First-principles data

ordered WGe$_{0.6}$Si$_{1.4}$ (Fmm2, no. 42) (under uniaxial strain of -1% in the [100] direction) was studied in PET-MAD-S 1.6 (machine-learned potential), where its volume per atom equals 14 Å³ per atom.
ordered Sn$_{0.125}$Si$_{0.875}$ (Pm, no. 6) (under biaxial strain of -0.75% in the (100) plane) was studied in PET-OMat-S (machine-learned potential), where its volume per atom equals 22 Å³ per atom.
CdMnZnS$_{3}$ (Imm2, no. 44) (under biaxial strain of -1.5% in the (001) plane) was studied in DFT-PBEsol, where its magnetic moment equals 0.0 μB per atom.
Within DFT-PBEsol, HfW (Pm-3m) (+0.8% biaxial strain in the (110) plane) is found to have a volume per atom of 18 Å³ per atom.
Within optB86b-vdW, ZrBr$_{4}$ (P2/c, no. 13) (under biaxial strain of -1.5% in the (001) plane) (remark: doubtful) is found to have an average electron effective mass of 2.49 mₑ.
Within PET-OMat-S (machine-learned potential), Pb$_{2}$ZnSeTe$_{2}$ (P$\bar{3}$m1, no. 164) is found to have an E$_{f}$ of -0.4 eV/atom.
Measurements on unstrained Mg0.5Zn0.5 (phase not stated) find a band gap of 0 eV (metallic, no gap). ordered Mg$_{0.5}$Zn$_{0.5}$ (P$\bar{6}$m2, no. 187) (under biaxial strain of +1.5% in the (0001) plane) was studied in DFT (LDA), where its calculated bandgap equals 0.0 eV.
Within DFT (LDA), SiTi$_{3}$Se$_{8}$ (P$\bar{4}$m2, no. 115) (1 GPa) is found to have a volume per atom of 20 Å³ per atom.